Computed values

hafnon (HfSiO₄), P–B defect pair (P(Si)–B(Si)), charge 0, Cs symmetry, local vibrational mode: the 2nd highest of 6, mostly of atoms other than the defect's P and B, in a phonon gap by PBEsol at r²SCAN's lattice (remark: its lab check passed, but had no case like this) -> harmonic wavenumber 840 cm-1
intermediate in the aqueous oxidation of the Si-Ge bond of Si(GeH3)(OH)F-GeH3 (a cluster model of SiGe) by peracetic acid, 3 further explicit waters, etchant at 1 mol/L, multistep oxidation; at this point: adduct by B3LYP-D4/C-PCM -> Si-Ge distance (bond to the leaving group) 2.415 Å
gaseous ZnEt(OSiMe3), name: ethyl(trimethylsiloxo)zinc by binary-encounter-Bethe (BEB) theory on G0W0 levels//ωB97X-D3(BJ) (remark: not checked against measurements) -> total electron-impact ionization cross section at 70 eV 23.3 Å², total electron-impact ionization cross section at 100 eV 22.9 Å², total electron-impact ionization cross section at 200 eV 18.6 Å², total electron-impact ionization cross section at 500 eV 11.3 Å², total electron-impact ionization cross section at 1000 eV 7.01 Å²
bare Al(111) surface, ordered monolayer of the thiol C11H24OS (R-SH → RS* + ½ H2, R = 11-hydroxyundecyl) by rev-vdW-DF2 (remark: this kind of calculation missed its lab check) -> packing density with the lowest energy per molecule (out of 3.63, 4.15 and 4.84) 3.63 molecules/nm²
TiO₂ (anatase, 16 f.u.) with Nd on 1 of the Ti sites and F on 1 of the O sites, most stable configuration found, fully relaxed cell, P1 symmetry by HSE06 on r²SCAN+rVV10 geometries (remark: not checked against measurements; 4f levels left out) -> calculated band gap 3.68 eV
amorphous In-Ga-Zn oxide (In:Ga:Zn = 5:1:3), O atom (bonded to 2 In and 2 Zn; 3.77 Å from the defect) at an O vacancy (charge +2; the missing O was bonded to 1 In and 3 Zn; nearest metals Zn at 2.2 Å, In at 2.2 Å, Zn at 2.3 Å, Zn at 2.3 Å and In at 2.8 Å) by HSE06 on r²SCAN geometries (remark: such values missed their lab check; a learned potential made the glass; the sign means little, as η is near 1) -> quadrupole coupling C_Q of ¹⁷O 1.80 MHz
Ta₃N₅ with an amorphous structure, reaction Ta-N + H2S → Ta-SH + H-N of one molecule with one Ta-N bond, attack at the Ta of one TaN5 unit, on a typical 2.09 Å bond whose leaving N is shared by 4 Ta at 97°, 99° and 148° to it by PBE0-D3(BJ) on r²SCAN+rVV10 geometries (remark: barely checked against measurements; a learned potential made the glass; other bonds change too; probably about 0.2 eV too low, to judge by coupled cluster on molecules; the search is unsure in glasses with a metal; the attacked bond doesn't fully break) -> transition-state energy (relative to the free gas and the empty glass) 1.51 eV, activation barrier (from the molecule's lowest state beside the bond) 0.35 eV
C_Si substitutional defect near the SiO₂-on-4H-SiC polar-face interfaces (model 3), SiO₂ on carbon-face (0001̄) 4H-SiC, site in the SiC 1.6 Å away from interface 2, with 4 nearest-neighbour C by HSE06 (remark: one site in one model; this method missed its lab check) -> transition level above valence band of 4H-SiC (+2/0) 0.14 eV, transition level below conduction band of 4H-SiC (+2/0) 2.99 eV, transition level above valence band of amorphous SiO2 (+2/0) 2.80 eV, transition level below conduction band of amorphous SiO2 (+2/0) 4.67 eV
SiCl₂SiCl₃ on the Si-terminated tetragonal WSi₂(112) surface at an initial N coverage of 4.8 atoms/nm², lateral cell area: 1.24 nm² by rev-vdW-DF2 (remark: this method missed its lab check on clean surfaces; the surface itself rearranges; the layer rearranges into a lower form than its reference) -> formation energy (against HCl(g), SiH4(g) and H2(g)) -5.20 eV
gas-phase dissociative ionization e⁻ + AlH(NMe2)2 → AlH(NMe2) + NMe2⁺ (rearranged) + 2 e⁻ by PBE0-D3(BJ)//ωB97X-D3(BJ) (remark: not checked against measurements) -> thermochemical threshold energy at 0 K 9.57 eV
cleavage of the Sn–O bond by aqueous HF₂⁻ in the Sn(OH)₃-OSn(OH)₃ cluster model of SnO₂, 6 addl. explicit H2O, 1 M etchant, alt. path (not lowest found), ligand association at the metal first by ωB97M-V/SMD//B3LYP-D4 (remark: this method missed its lab check; the metal has fewer neighbors than in many solids, so may react far more easily than its film; the metal may hold too few waters; ωB97M-V's barriers on metals are below measured ones; forms with a further bridge, which can be much lower, were left out) -> Gibbs energy barrier at 25 °C (largest rise from the reactants or any minimum reached first) 65.1 kJ/mol
zircon (ZrSiO₄), P–N defect pair (P(Si)–N(O)), charge +1, spin 1/2, about Cs symmetry, nucleus: Zr with 7 O at 2.12 to 2.42 Å and 1 N at 2.33 Å, 2.33 Å from the atom with the most spin by r²SCAN on HSE06 geometries (remark: the isotropic part is numerically unsure by about 3 MHz; the isotropic part lacks core polarization; in a test radical the isotropic part was over 25% off the all-electron value) -> isotropic ⁹¹Zr hyperfine coupling a 8.17 MHz
OH-terminated α-cristobalite SiO₂(101) with 4.9 single Si-OH groups per nm², band of the bend of OH bonded to Si (mixed with the bend of CH bonded to two C and Hf; Si-O stretch of OH bonded to Si; the lower in wavenumber of 2 such; one mode per cell) at the reacting site before the step O-Hf(C5H5)2Cl* + H2O → O-Hf(C5H5)2(OH)* + HCl (earlier: HfCp2Cl2 binds at O-H and loses Cl as HCl), A_cell = 1.6 nm² by r²SCAN+rVV10 (remark: such values missed their lab check in r2SCAN+rVV10) -> harmonic wavenumber 883 cm-1
cubic InP in F4̄3m, P interstitial, charge 0, Cs symmetry, local vibrational mode: the 3rd highest of 3 found about its light atoms, mostly of atoms other than the defect's P, in a phonon gap by RPBE at r²SCAN's lattice (remark: its lab check passed, but had no case like this) -> harmonic wavenumber (64-site cell, one k-point) 254 cm-1
amorphous Al2O3 on amorphous InGaZnO4, Zn atom (bonded to 1 H at 1.63 Å and 3 O at 1.97 to 2.03 Å; bonded to the added H; 5.9 Å into the amorphous InGaZnO4 from the interface) at an O vacancy with added 2 H (charge +2; 6.8 Å into the amorphous InGaZnO4 from the interface) in a stack by PBEsol ΔSCF on HSE06 geometries (remark: atoms' shifts narrowly missed their lab check; one small model of the interface; includes a wider rearrangement of the stack; atoms move off their sites) -> core-level Zn 2p binding-energy shift (relative to the mean line inside the amorphous InGaZnO4 without the defect) 0.72 eV, initial-state part of the Zn 2p shift (relative to the mean line inside the amorphous InGaZnO4 without the defect) 1.05 eV, final-state (screening) part of the Zn 2p shift (relative to the mean line inside the amorphous InGaZnO4 without the defect) -0.33 eV
B1 MgO, vacancy–Sc defect pair (V(Mg)–Sc(Mg)), charge +1, spin 1, about C2v symmetry, nucleus: O with 5 Mg at 2.12 to 2.23 Å, with the most spin, mean of 2 alike by r²SCAN on HSE06 geometries (remark: HSE06, which gave the structure, may spread the hole too far; in a test radical the isotropic part was over 25% off the all-electron value) -> isotropic ¹⁷O hyperfine coupling a -37.8 MHz, axial ¹⁷O hyperfine coupling b (A∥ = a + 2b) -44.3 MHz
fluorine-terminated m-ZrO₂(1̄11) with a F surface density of 18.0 nm⁻², ligand transfer F* + TiCl4 → Cl* + TiFCl3, which hands Cl to a top Zr atom (originally bonded to 5 F and 3 O; already with 1 Cl in place of as many F), A = 1.33 nm² per surface cell by ωB97M-V//r²SCAN+rVV10 (remark: not checked against measurements; the starting surface has a lower form; the surface is metastable, as it has a lower form) -> adsorption energy before reaction (negative if bound) -0.54 eV, reaction energy (from the separated reactants to the adsorbed products, before desorption) -0.37 eV
amorphous Ti₃₅Al₁₅N₅₀ with one Ti atom replaced by Ge, averaged over sites by RPBE on r²SCAN geometries (remark: not checked against measurements; a learned potential made the glass; some hops don't start from their lowest state; sites were chosen for an easy hop of the host's atom) -> barrier to hop into a neighbouring Ti vacancy 0.40 eV
amorphous Ga2O3, 13 non-hydroxyl O atoms (those within 4 Å of the defect) at interstitial H (charge -1; as a hydroxyl; nearest metals Ga at 2.5 Å, Ga at 2.5 Å, Ga at 2.8 Å, Ga at 2.9 Å and Ga at 3.1 Å) by r2SCAN (remark: not checked against measurements; a learned potential made the glass; metals trap two of the electrons; without the cell's charged background, about 0.2 eV higher per unit of positive charge) -> mean initial-state O 1s binding-energy shift (relative to the same atoms without the defect) -0.24 eV
a Si dangling bond (backed by two N and one O) near the interface of Si2N2O on Si(001), 3.4 Å into the amorphous Si2N2O from interface 2, total charge 0, reaction: Si• + HF → Si-F + H by RPBE (remark: one path at one site in one model; the released atom ends up bonded, not free; an end point may not be fully relaxed; the reactants have a lower arrangement; not checked against measurements) -> reaction energy (final less initial state) -0.95 eV
polar orthorhombic (Pca21) Hf0.5Zr0.5O2 with uncompensated vacancies on 1.56% of the O sites, (111) film at +2% biaxial strain, one quasi-random Hf16Zr16O63 cell, uniform polarization reversal through the tetragonal structure by LDA (remark: not checked against measurements) -> switching barrier 44.0 meV per formula unit, energy of the reversed state relative to the start, with the dopants left in place -4.0 meV per formula unit, spontaneous polarization (half the charge switched along c) 52.7 μC/cm²
Al₈SbAs₇ in F4̄3m, Sn substituting for As, ordered alloy, 24g Wyckoff site, 4-fold Al coordination, average bond length 2.47 Å by r2SCAN (remark: the spin is unsure) -> unpaired electrons (charge 0) 1, unpaired electrons (charge -1) 0.0, local moment on the Sn atom (charge 0, in its PAW sphere) 0.20 μB
amorphous In-Ga-Zn oxide (In:Ga:Zn = 1:3:6), Ga atom (bonded to 4 O at 1.83 to 1.88 Å), defect-free, quenched sample 5 by LAK on r²SCAN geometries (remark: such values missed their lab check; a learned potential made the glass) -> quadrupole coupling C_Q of ⁷¹Ga -15.9 MHz
elementary step *AlH(N(CH₃)₂) → *AlH + *N(CH₃)₂ on the Al termination of Ni₂Al₃(101̄1) by RPBE//rev-vdW-DF2 -> activation barrier from the adsorbed reactant 0.62 eV